DFT results

Task: estimate the DFT (r2SCAN) result for an In atom (neighbours O at 2.09, 2.17, 2.19, 2.20, 2.33 and 2.60 Å; nearest metal Ga at 3.13 Å; 4.62 Å from the defect) at an O vacancy (charge +1; the missing O was bonded to 1 In, 1 Ga and 2 Zn; nearest metals Ga at 1.8 Å, Zn at 2.1 Å, Zn at 2.1 Å, In at 2.7 Å and In at 3.2 Å) in non-crystalline InGaZnO4 (remark: a learned potential made the glass; this form is never the stable one in HSE06).
Answer: s contribution to the local spin moment in the PAW sphere 0.002 electrons, on-site p spin magnetisation within the PAW radius 0.001 electrons and net spin of d character in the atom's projector augmented-wave sphere 0.001 electrons

Q: What does LAK on r2SCAN geometries give for an O atom (neighbours Ga at 1.81 Å (which has 4 O), In at 2.06 Å (5 O), In at 2.37 Å (6 O); 2.35 Å from the defect) at interstitial H (charge -1; as H on metal; nearest metals In at 1.8 Å, In at 2.0 Å, Ga at 2.8 Å, In at 3.0 Å and Ga at 3.1 Å) in amorphous InGaO_x (In/Ga = 3/1) (remark: such values missed their lab check; a learned potential made the glass; usually not the lowest form at this charge)?
A: The nuclear quadrupole coupling constant C_Q of ¹⁷O is 4.50 MHz and the EFG asymmetry parameter η is 0.76.

Task: estimate the rev-vdW-DF2//r2SCAN+rVV10 result for MeOH adsorbed on amorphous SiO2 with 2.1 OSiMe3 and 2.1 OH per nm² (coverage 0.69 per nm², intact) (remark: not checked against measurements; distant slab atoms move, so it may depend on the cell's size; one small patch, and a learned potential made the glass; the surface is metastable, as it has a lower form).
Answer: ΔE_ads (negative means binding) -0.67 eV

Q: What does LAK on r2SCAN geometries give for diamond-structure Si (Fd-3m) in which Ga replaces 1.56% of the atoms (N_Ga = 7.7×10²⁰ cm⁻³) (periodic array of neutral dopants, at the undoped r2SCAN lattice, no spin-orbit coupling) (remark: not checked against measurements)?
A: The Fermi velocity relative to that of the undoped band, corrected for supercell zone folding is 0.99, the unfolded spectral weight at the Fermi level is 86 %, the fraction of the band's weight on gallium at the Fermi surface is 7.3 % and the host band weight on the substitution site before doping (at the Fermi surface) is 1.6 %.